Simulation summary

| Crystal | System | Theory | Remark | Result |
|---|---|---|---|---|
| OH-terminated amorphous SiO2 (4.1 OH nm⁻²) | reaction O-H* + SiH2(NEt2)2 → O-SiH(NEt2)2* + H2 (SiH2(NEt2)2 = bis(diethylamino)silane), 1.45 nm² cell | HSE06-D3(BJ)//r²SCAN+rVV10 | r2SCAN+rVV10 missed its lab check on barriers; one patch of a glass that a learned potential made; the adsorbed and transition states count from slightly different forms of the surface; the slab has a lower form | activation energy from the adsorbed state 1.42 eV |
| (100) silicon with a 2×1 dimer reconstruction and every dimer atom singly F-terminated | etch step (*Si)CF3 → *SiF + CF2(g) (CF2 leaving; once the site has reacted with 2 F2; C in place of the reacting Si atom), 1.18 nm² cell | r²SCAN+rVV10 | this method missed its lab check on barriers; a lower path may exist; other bonds change too; the saddle covers only part of the step | reaction barrier height 1.35 eV; overall energy barrier (largest increase from any state to a subsequent one, including desorption) 1.40 eV |